DFT results

Calculations on a neutral Al-on-Ga antisite (site 3 of 4) in Ga2AlN2As (Pm) (24-atom cell, from the pure elements) with DFT-LDA (remark: doubtful: it includes the strain energy of another functional's geometry) yield an energy of formation of -1.09 eV.

Calculations on Rh substituting for Hf in HfSiO4 (I41/amd) (1 in 8) with DFT-LDA yield a total spin moment m_s of the cell of 1 μB and a maximum local spin moment of 0.530 μB.

With DFT (PBEsol), we obtain for a neutral N vacancy (V_N) in BGaNP (Pmc21, #26) (32 atoms per supercell) a calculated largest gap near E_F of 0.408 eV and a calculated E_LUMO − E_HOMO of 0.000 eV.

Calculations on neutral interstitial H (H_i) in Pt3B (platinum boride) (P2221, #17) (32 atoms per supercell) with DFT (PBEsol) yield an electronic DOS in a window of about ±0.4 eV centered on the Fermi energy of 0.436 states/eV per atom.